We ran optB88-vdW//rev-vdW-DF2 on the reaction Sc(cyclo[C(CH2)CHCHCHCH])(MeCp)2* → Sc(MeCp)2* + cyclo[C(CH2)CHCHCHCH]* on Al/Sc-terminated Al3Sc(111) (remark: the same calculation in rev-vdW-DF2 missed its lab check; a bond is so stretched that an adsorbate may be little more than its pieces; the path may rise further; the path may not begin at the reactant's pose; only an estimate, as no saddle converged) and found that its E$_{TS}$ − E$_{IS}$, with the adsorbed reactant as initial state is 0.41 eV.
When a Ga atom (with a share of the trapped electrons; neighbours O at 1.88, 1.96 and 2.00 Å; nearest metal In at 2.77 Å; 4.32 Å from the defect) at an O vacancy holding one H (charge -1; as H on metal; the missing O was bonded to 1 In and 2 Zn; nearest metals Zn at 1.9 Å, Zn at 1.9 Å, In at 2.5 Å, Zn at 3.0 Å and Ga at 3.1 Å) in amorphous InGaZnO_x (In/Ga/Zn molar ratio 1/1/4) is calculated with LAK ΔSCF on r2SCAN geometries (remark: not checked against measurements; a learned potential made the glass; metals trap two of the electrons, and in HSE06 such forms are almost never as stable as charge +1; includes a lasting rearrangement of the glass; without the cell's charged background, about 0.2 eV higher per unit of positive charge), the Ga 2p core-level shift (CLS) from the mean Ga binding energy in the pristine film is 0.08 eV.
When the surface reaction CH$_{3}$C(C)CH_ads → CH$_{3}$C(C)C_ads + H_ads on single-crystal Ir(111) is calculated with r2SCAN+rVV10//rev-vdW-DF2 (remark: not checked against measurements), the reaction energy with each species adsorbed separately is 0.31 eV.
When the initial uptake of HfCl4 with no inhibitor on bare Ru(10$\bar{1}$0) vs. a-SiO$_{2}$ (4.1 OH/nm²) (precursor at 10 Pa) is calculated with transition-state theory on r2SCAN+rVV10 (no better than guessing on published processes) (remark: this method missed its lab check on sticking probabilities; first steps on ideal surfaces, not a film's selectivity; one patch of a glass that a learned potential made; the slab has a lower form; this approach missed its lab check on selectivity; uptake on Ru(10-10) may be too high), the log10 of the relative uptake rate on Ru(10$\bar{1}$0) versus SiO$_{2}$ at 150 °C is 0.0, the log10 of the relative uptake rate on Ru(10$\bar{1}$0) versus SiO$_{2}$ at 250 °C is 0.0 and the log10 of the relative uptake rate on Ru(10$\bar{1}$0) versus SiO$_{2}$ at 350 °C is 0.0.
When the reaction tmm* + O* → CH2C(CH)CH2* + OH* on Ru(10-15) (tmm: trimethylenemethane) is calculated with RPBE//rev-vdW-DF2 (remark: not checked against measurements), the reaction energy with each species adsorbed separately is 0.27 eV.
We ran rev-vdW-DF2 on Al(CH$_{3}$) overlayer on θ-CuAl$_{2}$(001) with Al termination (1.46 nm² cell) (remark: not checked against measurements; the surface itself rearranges) and found that its average formation energy per adsorbate at a coverage of 5.5 nm⁻², relative to bulk Al and gas-phase CH$_{4}$ and H$_{2}$ is 0.03 eV, its average formation energy per adsorbate at a coverage of 6.8 nm⁻², relative to bulk Al and gas-phase CH$_{4}$ and H$_{2}$ is 0.11 eV, its average formation energy per adsorbate at a coverage of 8.2 nm⁻², relative to bulk Al and gas-phase CH$_{4}$ and H$_{2}$ is 0.23 eV and its average formation energy per adsorbate at a coverage of 8.9 nm⁻², relative to bulk Al and gas-phase CH$_{4}$ and H$_{2}$ is 0.33 eV.
We ran harmonic transition-state theory on r2SCAN+rVV10//rev-vdW-DF2 on the reaction Zn(C2H5)2F* → Zn(C2H5)F* + C2H5* on W(110) (remark: the same calculation in rev-vdW-DF2 missed its lab check on barriers; an adsorbate has partly split) and found that its log10(k$_{1}$/s⁻¹), forward step, T = 200 °C is 12.3, its log10(k$_{1}$/s⁻¹), forward step, T = 300 °C is 12.5, its log10(k$_{1}$/s⁻¹), forward step, T = 400 °C is 12.6 and its log10(k$_{rev}$/s⁻¹) at 300 °C, per site at unit coverages is 4.5.
We ran harmonic transition-state theory on RPBE//rev-vdW-DF2 on the reaction Al(C2H5)2(Cp)* → Al(C2H5)2* + (Cp)* on Al-terminated Al3Ta(110) (remark: the reactant is unbound in this method, so this means little) and found that its log10(k$_{1}$/s⁻¹), forward step, T = 200 °C is 12.0, its log10(k$_{1}$/s⁻¹), forward step, T = 300 °C is 12.2 and its log10(k$_{1}$/s⁻¹), forward step, T = 400 °C is 12.3.
We ran HSE06 (partly with r2SCAN force constants) + T-matrix and Boltzmann transport on Cr$_{\mathrm{In}}$ in bixbyite indium(III) oxide (C2-symmetric In site, charge +1, 2 unpaired electrons, no free-carrier scattering, 1e20 defects/cm³) (remark: the same calculation in r2SCAN missed its lab check on dopants that give free carriers; the defect's scattering is probably a little low; leaves out scattering by the defect's spin or reorientation) and found that its mean inverse phonon lifetime at 0.5 THz from defect-induced force-constant changes alone is 0.0077 ns⁻¹, its mean inverse phonon lifetime at 1 THz from defect-induced force-constant changes alone is 0.15 ns⁻¹, its mean inverse phonon lifetime at 1.5 THz from defect-induced force-constant changes alone is 0.87 ns⁻¹, its mean inverse phonon lifetime at 2 THz from defect-induced force-constant changes alone is 3.4 ns⁻¹, its mean inverse phonon lifetime at 3 THz from defect-induced force-constant changes alone is 30 ns⁻¹ and its mean inverse phonon lifetime at 4 THz from defect-induced force-constant changes alone is 45 ns⁻¹.
When a vacuum-separated Hf$_{0.5}$Zr$_{0.5}$O$_{2}$ (011) slab containing 8 cation planes and constructed from the non-centrosymmetric orthorhombic structure (space group Pca2_1) (polar axis c, Hf and Zr in alternate planes, with 3 H2O taken up on each face per 37 Å² cell) is calculated with one-shot HSE06 on r2SCAN+rVV10 orbitals and geometries (remark: not checked against measurements; sensitive to the arrangement of H; the k-mesh can miss a band edge), the electron affinity (EA) based on the bulk conduction band edge, on the face with positive polarisation charge is 0.48 eV and the electron affinity (EA) based on the bulk conduction band edge, on the face with negative polarisation charge is 2.77 eV.
We ran r2SCAN+rVV10 on the reaction H(g) + F* → HF(g) (abstraction by a radical) at a surface C atom at a step's edge on stepped 4H-SiC(0001) surface with bilayer steps, H-terminated except at the reaction site (a neighbouring C bears H, 2.62 nm² cell) and found that its R(H-F) in the transition-state geometry, new bond is 1.40 Å, its TS bond length of the C–F bond that is cleaved is 1.67 Å and its lower bound on ν$_{imag}$ at the transition state is 1193 cm⁻¹.
When a Zn atom (bonded to 5 O; to 4 O without the defect; 3.43 Å from the defect) at an O vacancy holding two H (charge +2; as one H on metal and a hydroxyl; the missing O was bonded to 1 In and 2 Ga; nearest metals Ga at 1.9 Å, Ga at 2.1 Å, In at 2.3 Å, Zn at 2.9 Å and Zn at 3.1 Å) in amorphous InGaZnO$_{4}$ (a-InGaZnO$_{4}$) is calculated with r²SCAN (remark: such values missed their lab check; a learned potential made the glass; includes a lasting rearrangement of the glass), the ⁶⁷Zn NQCC (C_Q) is 5.7 MHz and the quadrupole asymmetry parameter η is 0.40.
We ran RPBE//r2SCAN+rVV10 on the removal of one surface atom as SiF4(g) on β-Si3N4(0001) with 6.0 F and 6.0 NH per nm², after replacing 0.7 N per nm² by 3 F each (1.50 nm² cell) (remark: not checked against measurements; a rebuilt layer, which a real surface needn't reach; an upper bound) and found that its removal energy of the most easily removed site found, with surface species providing any ligands is 2.86 eV.
When a shorted capacitor of monoclinic (P21/c) Hf0.5Zr0.5O2 (001) between Ru(0001) electrodes (8 cation planes thick, ordered alloy, clamped to the polar phase's lattice, twofold axis a along the polar phase's long axis, hcp Ru strained to fit the film, abrupt single-domain model, at the narrower of its two interfaces) is calculated with r2SCAN+rVV10 (remark: not checked against measurements; the electrode is strained by up to 5.9%), the interfacial O–Ru contact density (O in the film, Ru in the electrode) is 11.4 per nm², the shortest distance from a film oxygen atom to an electrode ruthenium atom is 2.11 Å, the average length of interfacial contacts between O atoms of the film and Ru atoms of the electrode is 2.19 Å, the interfacial Hf–Ru contact density (Hf in the film, Ru in the electrode) is 13.9 per nm², the shortest distance from a film hafnium atom to an electrode ruthenium atom is 2.89 Å and the average length of interfacial contacts between Hf atoms of the film and Ru atoms of the electrode is 3.20 Å.
We ran r²SCAN on H$_{\mathrm{i}}$–Ta$_{\mathrm{Zr}}$ in baddeleyite (zirconium dioxide) (charge 0, C1 symmetry, atom: the defect's H, with 1 Ta, 2 O and 1 Zr as neighbours) and found that its highest local vibrational mode (LVM) frequency with only this atom allowed to move is 1874 cm⁻¹, its Einstein-oscillator wavenumber ν̃_E for one atom vibrating along its second-stiffest axis in an otherwise rigid lattice is 1231 cm⁻¹ and its lowest vibrational wavenumber from the single-atom partial Hessian (all other atoms frozen) is 970 cm⁻¹.
We ran ωB97X-D3(BJ) on gaseous HfCl4(PH3)⁻ (doublet, anion of: tetrachloro(phosphine)hafnium) and found that its Hirshfeld charge on Hf is 0.30 e, its lowest Cl Hirshfeld atomic charge is -0.34 e, its highest q$_{Hirshfeld}$ among the Cl atoms is -0.33 e, its Hirshfeld charge of the phosphine ligand is 0.03 e, its spin population (Hirshfeld) of the hafnium atom is 0.63 and its minimum Hirshfeld spin population on any Cl atom is 0.02.